Crystal  Symmetry  Case  Method  Remark  Electron density-of-states effective mass (HSE06) [m_0]
PoO(TeO3)  Pnma  -  HSE06 with spin-orbit coupling where it matters, at 300 K  -  1.80
CdZn3O4  P3m1  -  HSE06 with spin-orbit coupling where it matters, at 300 K  -  0.24
SrSi4O9  P2_1  carriers: electrons  HSE06 with spin-orbit coupling where it matters, at 300 K  -  0.49
Li2GdScNb20O32  P1  carriers: electrons  HSE06 with spin-orbit coupling where it matters, at 300 K  without spin-orbit coupling  5.87
La2Ti2SiO9  C2/m  -  HSE06 with spin-orbit coupling where it matters, at 300 K  -  7.08
BeGeN2  Pbam  -  HSE06 with spin-orbit coupling where it matters, at 300 K  -  0.31
SnTe3O8  Ia-3  -  HSE06 with spin-orbit coupling where it matters, at 300 K  -  0.75
ZnGeO3  P3_112  -  HSE06 with spin-orbit coupling where it matters, at 300 K  -  0.28